DFT results

formula  system  theory  remark  ΔH_298K for the reaction [eV]
balanced reaction MoI₄(g) + 4 BH₃(g) ⟶ Mo(s) + 2 H₂(g) + 4 BH₂I(g)  -  ωB97M(2) with measured sublimation enthalpies  the same calculation in ωB97M-V missed its lab check  -2.15
reaction Co(Me-amd)2(g) + 2 SiH3N(CH3)2(g) → CoSi2(s) + 2 CH3CHNCH3(g) + 2 CH3NCH2(g) + 2 HCN(g) + 5 H2(g)  Me-amd: N,N'-dimethylacetamidinate  ωB97M(2) with measured sublimation enthalpies and rev-vdW-DF2's formation energy of the solid  the same calculation in ωB97M-V missed its lab check  3.14